{"formula": "SiGe", "sg": "Imm2", "xc": "GW (G0W0@PBE)", "theoretical Eg (direct) [eV]": 0.964}